Calculated properties

excess Rh atom in non-crystalline Zn<sub>2</sub>SiO<sub>4</sub>, Fermi level at the middle of the band gap by r2SCAN+rVV10 on r2SCAN geometries (remark: not checked against measurements; a learned potential made the glass) → equilibrium charge state 1 e
an extra Ti atom in amorphous In2O3, Fermi level at mid-gap by DD-PBE0 on r2SCAN geometries (remark: not checked against measurements; a learned potential made the glass; the cell was lower at charge +3, which isn't counted) → equilibrium charge state 4 e
excess Sn atom in non-crystalline TiO<sub>2</sub>, Fermi level at the middle of the band gap by HSE06 on r2SCAN geometries (remark: not checked against measurements; a learned potential made the glass) → equilibrium charge state 4 e
extra Cd atom in porous organosilicate glass (SiCOH) with two methyl groups to three Si, Fermi level at the middle of the band gap by r2SCAN (remark: not checked against measurements; the glass is a bond-switching model; no lower charge was tried) → equilibrium charge state 0.00 e
an extra Sr atom in amorphous AlN, Fermi level at mid-gap by r2SCAN (remark: not checked against measurements; a learned potential made the glass) → equilibrium charge state 2 e
an extra Y atom in amorphous La2O3, Fermi level at mid-gap by r2SCAN (remark: not checked against measurements; a learned potential made the glass) → equilibrium charge state 3 e
excess Co atom in non-crystalline ZrSiO<sub>4</sub>, Fermi level at the middle of the band gap by r2SCAN (remark: not checked against measurements; a learned potential made the glass) → equilibrium charge state 2 e
excess Mn atom in non-crystalline HfO<sub>2</sub>, Fermi level at the middle of the band gap by r2SCAN (remark: not checked against measurements; a learned potential made the glass) → equilibrium charge state 2 e
SiC in No. 186, substitutional As on the Si site at the Si-core vacancy-type Frank partial, 4H polytype, b = 1/4[0001], ξ along ⟨11-20⟩, faulted (0001) plane, lowest-energy core among those searched, 12.3 Å line length per defect by HSE06 on r2SCAN geometries (remark: not checked against measurements) → most stable charge state at the dislocation core with the Fermi level at mid-gap 1 e, most stable charge state in the bulk with the Fermi level at mid-gap 1 e, +1/0 charge-state transition energy at the dislocation core, referenced to the bulk valence band edge 1.62 eV, 0/-1 charge-state transition energy at the dislocation core, referenced to the bulk valence band edge 1.97 eV
single Ni interstitial in amorphous SiOₓ, x = 1.5, Fermi level at the middle of the band gap by r2SCAN+rVV10 on r2SCAN geometries (remark: not checked against measurements; the glass is a bond-switching model) → equilibrium charge state 0.00 e
single added Co atom in borophosphosilicate glass of composition B:P:Si = 3:2:14, Fermi level at the middle of the band gap by HSE06 on r2SCAN geometries (remark: not checked against measurements; the glass is a bond-switching model) → equilibrium charge state 1 e
excess Ga atom in non-crystalline La<sub>2</sub>O<sub>3</sub>, Fermi level at the middle of the band gap by PBEsol on r2SCAN geometries (remark: not checked against measurements; a learned potential made the glass; this method may prefer other sites) → equilibrium charge state 3 e
excess In atom in non-crystalline CaMgSi<sub>2</sub>O<sub>6</sub>, Fermi level at the middle of the band gap by r2SCAN (remark: not checked against measurements; a learned potential made the glass) → equilibrium charge state 1 e
Ca interstitial in hydrogenated amorphous silicon (a-Si:H, 10 at.% H), Fermi level at the middle of the band gap by r2SCAN (remark: not checked against measurements; a learned potential made the glass; no lower charge was tried) → equilibrium charge state 0.00 e
excess Ni atom in non-crystalline Ga<sub>2</sub>O<sub>3</sub>, Fermi level at the middle of the band gap by DD-PBE0 on r2SCAN geometries (remark: not checked against measurements; a learned potential made the glass) → equilibrium charge state 2 e
excess Ag atom in non-crystalline Al<sub>3</sub>O<sub>3</sub>N, Fermi level at the middle of the band gap by r2SCAN (remark: not checked against measurements; a learned potential made the glass) → equilibrium charge state 1 e
Si in No. 227, Au dopant on the Si lattice site at the Shockley partial with 90° between its line and Burgers vector, Burgers vector 1/6⟨112⟩, line along ⟨110⟩, glide plane (111), core structure: glide set, with the single-period reconstruction, one defect per 15.4 Å of line by HSE06 on r2SCAN geometries (remark: not checked against measurements) → most stable charge state at the dislocation core with the Fermi level at mid-gap 0.00 e, most stable charge state in the bulk with the Fermi level at mid-gap 0.00 e, +1/0 charge-state transition energy at the dislocation core, referenced to the bulk valence band edge 0.28 eV, 0/-1 charge-state transition energy at the dislocation core, referenced to the bulk valence band edge 0.59 eV, charge transition level ε(+1/0) in the bulk, relative to the VBM 0.26 eV, charge transition level ε(0/-1) in the bulk, relative to the VBM 0.67 eV
one additional Ag atom in normal-density a-SiO<sub>2</sub> (bond-switching model), Fermi level at the middle of the band gap by r2SCAN+rVV10 on r2SCAN geometries (remark: not checked against measurements; the glass is a bond-switching model) → equilibrium charge state 1 e
AlN in No. 186, Al-site Y at an a+c mixed threading dislocation (TMD), b = (1/3)⟨11-23⟩, u = [0001], gliding on (1-100), lowest-energy core of those found, linear defect density 1/(10.0 Å) by HSE06 on r2SCAN geometries (remark: not checked against measurements) → most stable charge state at the dislocation core with the Fermi level at mid-gap 0.00 e, most stable charge state in the bulk with the Fermi level at mid-gap 0.00 e, 0/-1 charge-state transition energy at the dislocation core, referenced to the bulk valence band edge 3.76 eV
excess Co atom in non-crystalline Ge<sub>2</sub>As<sub>3</sub>Se<sub>5</sub>, Fermi level at the middle of the band gap by r2SCAN+rVV10 on r2SCAN geometries (remark: not checked against measurements; a learned potential made the glass; the guest binds to a flaw of the glass in some cells) → equilibrium charge state 1 e
excess K atom in non-crystalline ZnSnO<sub>3</sub>, Fermi level at the middle of the band gap by r2SCAN+rVV10 on r2SCAN geometries (remark: not checked against measurements; a learned potential made the glass) → equilibrium charge state 1 e
CdTe in No. 216, sodium on the cadmium site at the undissociated screw dislocation, Burgers vector 1/2⟨110⟩, line along ⟨110⟩, core structure: shuffle set, in the middle of a six-membered ring, one defect per 18.5 Å of line by HSE06 on r2SCAN geometries (remark: not checked against measurements) → most stable charge state at the dislocation core with the Fermi level at mid-gap -1 e, most stable charge state in the bulk with the Fermi level at mid-gap -1 e, +1/-1 charge-state transition energy at the dislocation core, referenced to the bulk valence band edge 0.57 eV
excess Ca atom in non-crystalline TiO<sub>2</sub>, Fermi level at the middle of the band gap by PBEsol on r2SCAN geometries (remark: not checked against measurements; a learned potential made the glass) → equilibrium charge state 2 e
excess Ag atom in non-crystalline Ta<sub>2</sub>O<sub>5</sub>, Fermi level at the middle of the band gap by DD-PBE0 on r2SCAN geometries (remark: not checked against measurements; a learned potential made the glass) → equilibrium charge state 1 e
InP in No. 216, antimony on the phosphorus sublattice at the P-core 30° Shockley partial dislocation, Burgers vector 1/6⟨112⟩, line along ⟨110⟩, glide plane (111), core structure: glide set, with its core atoms paired along the line, one defect per 16.7 Å of line by HSE06 on r2SCAN geometries (remark: not checked against measurements) → most stable charge state at the dislocation core with the Fermi level at mid-gap 0.00 e, most stable charge state in the bulk with the Fermi level at mid-gap 0.00 e
excess Ni atom in non-crystalline LaAlO<sub>3</sub>, Fermi level at the middle of the band gap by DD-PBE0 on r2SCAN geometries (remark: not checked against measurements; a learned potential made the glass) → equilibrium charge state 2 e
excess Ag atom in non-crystalline Si<sub>2</sub>N<sub>2</sub>O, Fermi level at the middle of the band gap by HSE06 on r2SCAN geometries (remark: not checked against measurements; a learned potential made the glass; the guest binds to a flaw of the glass in some cells) → equilibrium charge state 1 e
an extra Li atom in amorphous HfSiO4, Fermi level at mid-gap by r2SCAN (remark: not checked against measurements; a learned potential made the glass) → equilibrium charge state 1 e
excess La atom in non-crystalline Nb<sub>2</sub>O<sub>5</sub>, Fermi level at the middle of the band gap by PBEsol on r2SCAN geometries (remark: not checked against measurements; a learned potential made the glass) → equilibrium charge state 3 e
excess Ni atom in non-crystalline As<sub>2</sub>Se<sub>3</sub>, Fermi level at the middle of the band gap by HSE06 on r2SCAN geometries (remark: the same calculation in r2SCAN missed its lab check; a learned potential made the glass; the guest binds to a flaw of the glass in some cells) → equilibrium charge state 0.00 e
additional cobalt atom in an amorphous Si-rich SiN:H matrix with 13 atomic percent hydrogen, Fermi level at the middle of the band gap by r2SCAN+rVV10 on r2SCAN geometries (remark: not checked against measurements; the glass is a bond-switching model; no lower charge was tried) → equilibrium charge state -1 e
extra La atom in porous organosilicate glass (SiCOH) with two methyl groups to three Si, Fermi level at the middle of the band gap by DD-PBE0 on r2SCAN geometries (remark: not checked against measurements; the glass is a bond-switching model; a higher charge may be more stable) → equilibrium charge state 1 e